1. bismuth sulfide Bi₂S₃ (No. 166): r2SCAN, of the electrons alone refractive index anisotropy (Δn) 0.907, index of refraction (n) 3.389
2. barium zinc arsenide Ba₂ZnAs₂ (No. 72): r2SCAN, of the electrons alone, at long wavelengths refractive index anisotropy (Δn) 0.335, index of refraction (n) 3.010